First-principles data

baddeleyite-type hafnium oxide, niobium on the hafnium site, charge -1, spin 1, about C1 symmetry, nucleus: O with 3 Hf at 2.12 to 2.23 Å and 1 Nb at 2.22 Å, 2.22 Å from the atom with the most spin / DD-PBE0 on HSE06 geometries / isotropic ¹⁷O hyperfine coupling a 0.41 MHz / axial ¹⁷O hyperfine coupling b (A∥ = a + 2b) -2.18 MHz / quadrupole coupling eQVzz/h of ¹⁷O -0.81 MHz / net spin on the atom (in its Voronoi cell) 0.059 electrons
alpha-Al2O3 [R-3c], C on Al's site next to a vacancy of Al, charge +3, spin 5/2, about C1 symmetry, nucleus: O with 3 Al at 1.86 to 1.94 Å, 4.12 Å from the atom with the most spin, mean of 2 alike / hybrid DFT (HSE06) / isotropic ¹⁷O hyperfine coupling a -9.53 MHz / axial ¹⁷O hyperfine coupling b (A∥ = a + 2b) -24.1 MHz / quadrupole coupling eQVzz/h of ¹⁷O -13.0 MHz / field-gradient asymmetry η 0.21 / net spin on the atom (in its Voronoi cell) 0.774 electrons / net s spin on the atom (in its PAW sphere) 0.012 electrons
α-quartz SiO2 [P3221], Se on O's site, charge +1, spin 1/2, about C1 symmetry, nucleus: O with 2 Si at 1.59 to 1.64 Å, 3.0 Å from the atom with the most spin / r2SCAN on HSE06 geometries (remark: in a test radical the isotropic part was over 25% off the all-electron value) / isotropic ¹⁷O hyperfine coupling a -2.55 MHz / axial ¹⁷O hyperfine coupling b (A∥ = a + 2b) -4.60 MHz